initially bare TiN(100), then modified (N replaced by 3 Cl: 2.8 per nm²), recoil ejection of TiCl2 from the surface, kick along the outward normal to the group TiCl2 as a whole with ligands that it shared with its neighbours, which has 3 Ti-N and 5 Cl-Ti bonds to the surface and whose Ti lies 2.69 Å below the highest atom, 0.71 nm² cell at 0 K, one trajectory after a recoil of 11.29 eV by r²SCAN molecular dynamics => normal component of the TiCl₂ kinetic energy after 133.52 fs 2.19 eV, normal component of the TiCl₂ kinetic energy after 161.01 fs 1.82 eV, normal component of the TiCl₂ kinetic energy after 191.89 fs 1.39 eV, normal component of the TiCl₂ kinetic energy after 227.66 fs 1.03 eV, normal component of the TiCl₂ kinetic energy after 269.77 fs 0.70 eV, normal component of the TiCl₂ kinetic energy after 320.02 fs 0.51 eV